Cs2GeF6 (Fm-3m), (110) surface, 6.5 Å film / MS2 (remark: doubtful: it includes the strain energy of another functional's geometry) / surface energy: 0.1 J m⁻²
monoclinic PdPtSe$_{2}$S$_{2}$ (P2$_{1}$/c), (001)-oriented surface, d$_{slab}$ = 11.2 Å / DFT (PBEsol) / surface energy: 0.7 J m⁻²
TiAu3 (I4/mmm), (100) surface, 6.4 Å film / EAM (force field) / surface energy: 1.1 J m⁻²
Au3Cu (Pm-3m), (111) surface, 11.5 Å film / r2SCAN+D4 (remark: doubtful: it includes the strain energy of another functional's geometry) / surface energy: 1.2 J m⁻²
WMo2 (I4/mmm), (110) surface, 4.4 Å film / r2SCAN meta-GGA / surface energy: 3.0 J m⁻²
AlGaIn₂N₄(11-20) surface (#156), 8.4 Å thick / TPSS (remark: doubtful: it includes the strain energy of another functional's geometry) / surface energy: 1.3 J m⁻²
Cu3Sn (Pmmn), (100) surface, 4.3 Å film / PET-OMat-S (machine-learned potential) / surface energy: 1.0 J m⁻²
InGaAs2 (R3m), (11-20) surface, 8.4 Å film / r2SCAN meta-GGA (remark: doubtful: it includes the strain energy of another functional's geometry) / surface energy: 0.6 J m⁻²
orthorhombic NiPd (Pmmn), (100)-oriented surface, d$_{slab}$ = 6.7 Å / vdW-DF-cx (remark: doubtful: it includes the strain energy of another functional's geometry) / surface energy: 2.4 J m⁻²
MgZn2O3 (P3m1), (11-20) surface, 8.0 Å film / rigid-ion Morse (force field) / surface energy: 1.3 J m⁻²
rhombohedral BiNbLi$_{2}$O$_{6}$ (R$\bar{3}$), (11$\bar{2}$0)-oriented surface, d$_{slab}$ = 7.8 Å / DFT (PBE) (remark: doubtful: it includes the strain energy of another functional's geometry) / surface energy: 1.0 J m⁻²
orthorhombic CoSc$_{3}$C$_{4}$ (Immm), (100)-oriented surface, d$_{slab}$ = 3.4 Å / DFT (PBEsol) / surface energy: 2.1 J m⁻²
CSi3 (P3m1), (11-20) surface, 6.7 Å film / DFT-LDA (remark: doubtful: it includes the strain energy of another functional's geometry) / surface energy: 0.9 J m⁻²
B19 PtMo, (100)-oriented surface, d$_{slab}$ = 4.5 Å / DFT (PBEsol) (remark: doubtful: it includes the strain energy of another functional's geometry) / surface energy: 2.7 J m⁻²
orthorhombic CrB$_{4}$ (Immm), (110)-oriented surface, d$_{slab}$ = 9.7 Å / SevenNet-l3i5 (machine-learned potential) / surface energy: 2.2 J m⁻²
trigonal GaInAsSb (P3m1), (11$\bar{2}$0)-oriented surface, d$_{slab}$ = 4.3 Å / MACE-MPA-0 (machine-learned potential) / surface energy: 0.3 J m⁻²
B20 RuSi, (001)-oriented surface, d$_{slab}$ = 7.0 Å / DFT (PBEsol) / surface energy: 2.4 J m⁻²
rocksalt HfC, (110)-oriented surface, d$_{slab}$ = 13.0 Å / DFT (PBE) (remark: doubtful: it includes the strain energy of another functional's geometry) / surface energy: 3.7 J m⁻²; vs lab value: HfC (phase not stated): mean surface energy 1.825 J/m² (1773 K, multiphase equilibrium)
α-HgNa, (001)-oriented surface, d$_{slab}$ = 10.7 Å / DFT-LDA (remark: doubtful: it includes the strain energy of another functional's geometry) / surface energy: 0.4 J m⁻²
CoCuSi4 (R-3m), (11-20) surface, 3.9 Å film / r2SCAN meta-GGA (remark: doubtful: it includes the strain energy of another functional's geometry) / surface energy: 1.4 J m⁻²
Ga2PAs (P3m1), (11-20) surface, 3.9 Å film / DFT (PBEsol) / surface energy: 0.6 J m⁻²
2H-AlCuO$_{2}$ (P6$_{3}$/mmc), (11$\bar{2}$0)-oriented surface, d$_{slab}$ = 5.7 Å / MACE-MPA-0 (machine-learned potential) / surface energy: 1.2 J m⁻²
ReVSi₄(100) surface (C2/m, #12), 19.1 Å thick / DFT (PBE) (remark: doubtful: it includes the strain energy of another functional's geometry) / surface energy: 2.5 J m⁻²
monoclinic GeSiO$_{4}$ (P2$_{1}$/c), (010)-oriented surface, d$_{slab}$ = 4.3 Å / DFT (PBE) (remark: doubtful: it includes the strain energy of another functional's geometry) / surface energy: 0.8 J m⁻²
rhombohedral HgCdSeTe (R3m), (11$\bar{2}$0)-oriented surface, d$_{slab}$ = 6.7 Å / SevenNet-0 (machine-learned potential) / surface energy: 0.2 J m⁻²
hexagonal Co$_{3}$Nb (P6$_{3}$/mmc), (0001)-oriented surface, d$_{slab}$ = 6.2 Å / DFT (PBEsol) (remark: doubtful: it includes the strain energy of another functional's geometry) / surface energy: 3.0 J m⁻²
WRh3 (P63/mmc), (0001) surface, 8.7 Å film / DFT (PBEsol) / surface energy: 2.8 J m⁻²
layered hexagonal AlN (P63/mmc), (10-10) surface, 8.6 Å film / r2SCAN meta-GGA / surface energy: 2.1 J m⁻²
tetragonal Sc$_{2}$CaCO$_{2}$ (I4/mmm), (100)-oriented surface, d$_{slab}$ = 3.9 Å / DFT (PBEsol) (remark: doubtful: it includes the strain energy of another functional's geometry) / surface energy: 0.9 J m⁻²
trigonal NbVCN (P3m1), (11$\bar{2}$0)-oriented surface, d$_{slab}$ = 8.7 Å / SevenNet-0 (machine-learned potential) / surface energy: 2.0 J m⁻²
rhombohedral AgHF$_{2}$ (R$\bar{3}$m), (11$\bar{2}$0)-oriented surface, d$_{slab}$ = 7.4 Å / PET-MAD-S 1.6 (machine-learned potential) / surface energy: 0.3 J m⁻²
orthorhombic RuB$_{2}$, (100)-oriented surface, d$_{slab}$ = 4.3 Å / r2SCAN meta-GGA / surface energy: 2.9 J m⁻²